{"compound": "monoclinic ZnS2O7", "space_group": "P2_1", "method": "GW (G0W0@r²SCAN)", "calculated VBM–CBM gap [eV]": 8.77}
{"compound": "hexagonal YPtP", "space_group": "P6_3/mmc", "method": "r2SCAN meta-GGA", "enthalpy of formation [eV per atom]": -1.52}
{"compound": "Sr5Co2Fe2O11", "space_group": "Aea2", "method": "r²SCAN+U", "calculated VBM–CBM gap [eV]": 1.54}
{"compound": "monoclinic Rb4Fe3F13", "space_group": "P2/m", "method": "r²SCAN+U", "net magnetic moment μ [μB/atom]": 0.00}
{"compound": "monoclinic CsTcH8", "space_group": "Cc", "system": "compare: mixture", "method": "DFT (PBEsol)", "PBEsol band gap [eV]": 2.48}
{"compound": "TaRh2", "space_group": "Pnma", "method": "DFT (PBE)", "net magnetic moment μ [μB/atom]": 0.00}
{"compound": "GeBrCl4", "space_group": "P1", "method": "r²SCAN+D4", "theoretical density [g cm⁻³]": 2.65}
{"compound": "Ni2O3", "space_group": "R-3c", "method": "DFT (PBE)", "enthalpy of formation [eV per atom]": -0.77, "expt.": "Ni2O3 (phase not stated): formation enthalpy = -489.5 kJ/mol"}
{"compound": "orthorhombic BaNi2Ga2", "space_group": "Cmcm", "method": "r2SCAN meta-GGA", "enthalpy of formation [eV per atom]": -0.36}
{"compound": "KSmS2", "space_group": "R-3m", "method": "HSE06 hybrid DFT", "remark": "4f levels left out", "calculated VBM–CBM gap [eV]": 3.11}
{"compound": "tetragonal BaCrO4", "space_group": "I4_1/amd", "method": "r²SCAN+U", "calculated Eg (direct) [eV]": 2.87, "expt.": "BaCrO4 (Pnma): band gap = 2.63 eV"}
{"compound": "tetragonal ScMgIn", "space_group": "I4mm", "method": "DFT (PBEsol)", "remark": "the magnetic order is undecided", "net magnetic moment μ [μB/atom]": 0.00}